First-principles data

| Formula | Symmetry | Functional | Elastic shear modulus [GPa] | Young's modulus of elasticity [GPa] |
|---|---|---|---|---|
| KGa2F6 | F-43m | r2SCAN meta-GGA | 38 | 98 |
| AlCoSi | No. 62 | r2SCAN meta-GGA | 88 | 225 |